Calculated properties

Formula	Space group	Case	Functional	Largest persistent d-electron local moment in the paramagnet [Bohr magnetons]	Maximum equal-time d-shell moment [Bohr magnetons]
Fe-Pt compound FePt<sub>3</sub>	P4/mmm	Si atom occupying a Pt lattice site (site 2 of 2), 1 in 24	PBEsol+DMFT	2.908	3.046